With r²SCAN, we obtain for an O atom (bonded to 1 Ga and 2 Zn; 3.79 Å from the defect) at an O vacancy holding two H (charge +2; as one H on metal and a hydroxyl; the missing O was bonded to 3 Ga; nearest metals Ga at 1.6 Å, Ga at 2.0 Å, Ga at 2.3 Å, Zn at 3.1 Å and Ga at 3.2 Å) in non-crystalline Ga-Zn oxide of metal composition Ga:Zn = 2:1 (remark: such values missed their lab check; a learned potential made the glass) an oxygen-17 quadrupolar coupling C_Q of 5.34 MHz and a η (EFG) of 0.20.
With HSE06 on r²SCAN geometries, we obtain for an O atom (bonded to 1 Ga and 2 Zn; 3.32 Å from the defect) at an O vacancy (charge +2; the missing O was bonded to 1 Ga and 2 Zn; nearest metals Zn at 2.0 Å, Ga at 2.1 Å, Zn at 2.3 Å, In at 3.5 Å and Ga at 3.6 Å) in amorphous In-Ga-Zn oxide (In:Ga:Zn = 4:2:3) (remark: such values missed their lab check; a learned potential made the glass) an oxygen-17 quadrupolar coupling C_Q of 6.19 MHz.
With r²SCAN, we obtain for an O atom (bonded to 2 Ga and 1 Zn; to 3 Ga and 1 Zn without the defect; 3.44 Å from the defect) at interstitial H (charge -1; as a hydroxyl; nearest metals Ga at 2.4 Å, Ga at 2.5 Å, In at 2.6 Å, Ga at 2.7 Å and In at 2.9 Å) in amorphous InGaZnO_x (In/Ga/Zn molar ratio 1/4/1) (remark: such values missed their lab check; a learned potential made the glass; metals trap two of the electrons, and in HSE06 such forms are almost never as stable as charge +1; includes a lasting rearrangement of the glass) an oxygen-17 quadrupolar coupling C_Q of 5.33 MHz and a η (EFG) of 0.52.
With LAK on r²SCAN geometries, we obtain for an O atom (bonded to 1 In, 1 Ga and 1 Zn; to 2 In, 1 Ga and 1 Zn without the defect; 2.63 Å from the defect) at an O vacancy (charge +2; the missing O was bonded to 1 In, 1 Ga and 2 Zn; nearest metals In at 2.4 Å, Zn at 2.4 Å, Ga at 2.6 Å, Zn at 3.0 Å and Zn at 3.2 Å) in melt-quenched amorphous InGaZnO₄ (quench rate 270 K/ps) (remark: such values missed their lab check; a learned potential made the glass) an oxygen-17 quadrupolar coupling C_Q of 4.40 MHz.
Calculations on an O atom (bonded to 1 In and 2 Ga at 1.84 to 2.03 Å) in amorphous InGaZnO_x (In/Ga/Zn molar ratio 2/2/1) (non-defective cell, melt-quench realization 1) with LAK on r²SCAN geometries (remark: such values missed their lab check; a learned potential made the glass) yield an oxygen-17 quadrupolar coupling C_Q of 4.56 MHz.
With r²SCAN, we obtain for an O atom (neighbours Ga at 1.90 Å (which has 4 O), Zn at 1.96 Å (3 O), Zn at 2.03 Å (5 O), Zn at 2.07 Å (3 O); 2.93 Å from the defect) at an O vacancy (charge 0; the missing O was bonded to 1 Ga and 3 Zn; nearest metals Ga at 1.6 Å, Zn at 1.6 Å, Zn at 1.9 Å, Zn at 2.5 Å and Zn at 3.3 Å) in amorphous InGaZnO_x (In/Ga/Zn molar ratio 1/3/6) (remark: such values missed their lab check; a learned potential made the glass) an oxygen-17 quadrupolar coupling C_Q of 3.13 MHz and a η (EFG) of 0.74.
Calculations on an O atom (bonded to 2 In and 2 Zn; 3.75 Å from the defect) at an O vacancy holding two H (charge +2; as one H on metal and a hydroxyl; the missing O was bonded to 4 In; nearest metals In at 1.9 Å, In at 2.2 Å, In at 2.3 Å, In at 2.3 Å and Zn at 3.5 Å) in non-crystalline In-Zn oxide of metal composition In:Zn = 1:1 with r²SCAN (remark: such values missed their lab check; a learned potential made the glass) yield an oxygen-17 quadrupolar coupling C_Q of 3.54 MHz and a η (EFG) of 0.59.
With r²SCAN with semicore states, we obtain for an O atom (bonded to 2 Ga at 1.80 to 1.81 Å) in amorphous Ga₂O₃ (non-defective cell, melt-quench realization 2) (remark: such values missed their lab check; a learned potential made the glass) an oxygen-17 quadrupolar coupling C_Q of -6.75 MHz.
Calculations on an O atom (bonded to 2 In and 1 Ga at 2.02 to 2.10 Å) in non-crystalline In-Ga oxide of metal composition In:Ga = 1:1 (non-defective cell, melt-quench realization 1) with LAK on r²SCAN geometries (remark: such values missed their lab check; a learned potential made the glass) yield an oxygen-17 quadrupolar coupling C_Q of 3.61 MHz.
With LAK on r²SCAN geometries, we obtain for an O atom (bonded to 1 In, 1 Ga and 1 Zn; 2.91 Å from the defect) at interstitial H (charge -1; as H on metal; nearest metals Ga at 1.5 Å, Ga at 2.3 Å, Zn at 2.5 Å, Zn at 3.0 Å and Ga at 3.1 Å) in amorphous InGaZnO_x (In/Ga/Zn molar ratio 1/1/4) (remark: such values missed their lab check; a learned potential made the glass; usually not the lowest form at this charge) an oxygen-17 quadrupolar coupling C_Q of 5.42 MHz.
Calculations on an O atom (bonded to 1 In and 3 Zn; 3.61 Å from the defect) at an O vacancy holding two H (charge +2; as one H on metal and a hydroxyl; the missing O was bonded to 1 In and 3 Zn; nearest metals Zn at 1.9 Å, Zn at 2.2 Å, In at 2.3 Å, Zn at 2.8 Å and Zn at 3.1 Å) in non-crystalline In-Zn oxide of metal composition In:Zn = 1:5 with r²SCAN (remark: such values missed their lab check; a learned potential made the glass; the sign means little, as η is near 1) yield an oxygen-17 quadrupolar coupling C_Q of -1.14 MHz and a η (EFG) of 0.91.
With HSE06 on r²SCAN geometries, we obtain for an O atom (bonded to 4 Zn at 1.93 to 2.10 Å) in amorphous InGaZnO_x (In/Ga/Zn molar ratio 1/1/2) (non-defective cell, melt-quench realization 5) (remark: such values missed their lab check; a learned potential made the glass) an oxygen-17 quadrupolar coupling C_Q of 2.82 MHz.